First-principles data

r2SCAN+rVV10 predicts that Yb₂CdSb₂ (space group Cmc2₁) has an E_form of -0.92 eV/atom.
r²SCAN predicts that V7S8 (space group P-1) has a mean Bader basin volume V_Bader of V of 10.2 Å3 and a mean Bader basin volume V_Bader of S of 21.6 Å3.
r²SCAN gives NbCoNiZn (space group F-43m) a Nb-4d N(EF) per eV per Nb atom of 0.37, a Co-3d N(EF) per eV per Co atom of 0.096, a Ni-3d N(EF) per eV per Ni atom of 0.12 and a Zn-3d N(EF) per eV per Zn atom of 0.005.
r2SCAN+rVV10 shifted to the HSE06 gap predicts that C14H18Br2I2N2 (space group P-1) has a direct absorption edge (α = 1 μm⁻¹) of 4.01 eV, a calculated offset of the absorption onset above the band gap of 0.51 eV, a direct absorption edge (α = 10 μm⁻¹) of 4.27 eV, a 589 nm absorption coefficient due to k-conserving transitions of 0.00 per μm and an ideal solar cell efficiency for a 0.5 μm thick absorber with direct absorption only of 0.2 %.
r²SCAN gives V₂W₅Cr (space group Pbam) a W–Cr nearest-neighbor distance of 2.62 angstrom and a V–W nearest-neighbor distance of 2.66 angstrom.
r²SCAN gives SrCa₂Mg (space group P4mm) an elastic constant C11 of 30.6 GPa, an elastic constant C12 of 9.9 GPa, an elastic constant C13 of 16.9 GPa, an elastic constant C33 of 22.3 GPa, an elastic constant C44 of 17.5 GPa and an elastic constant C66 of 15.1 GPa.
r²SCAN predicts that ScNiRhCu (space group Pmmm) has an average QTAIM charge of Sc of 1.55 e, an average QTAIM charge of Ni of -0.40 e, an average QTAIM charge of Rh of -0.90 e and an average QTAIM charge of Cu of -0.25 e.
r²SCAN gives olivine-type CaYGaO₄ (space group Pnma) a bulk modulus divided by modulus of rigidity of 2.14, a longitudinal elastic wave velocity (vl) of 6.87 km s⁻¹, a transverse sound velocity of 3.68 km s⁻¹, a Debye sound velocity vD of 4.11 km s⁻¹, a ΘD of 507 K and a minimal lattice thermal conductivity (k_min) of 1.4 W/m·K.
r²SCAN gives Y₂PdAg₃ (space group Pmm2) a ρ × λ (worst axis) of 20.2 ×10⁻¹⁶ Ω m².
r2SCAN+rVV10 predicts that SrP2S6 (space group C2/c) has a ΔE_hull of 95 meV/atom, a cohesion energy of 3.79 eV/atom and a density of 2.58 g/cc.
r²SCAN predicts that HfNb (space group P21/m) has an ε1 at 633 nm of -8.4 and an imaginary dielectric function ε2(633 nm) of 15.
r²SCAN predicts that La₂Au₂Ge₃ (space group Cmcm) has a ρ × λ (worst axis) of 61.0 ×10⁻¹⁶ Ω m².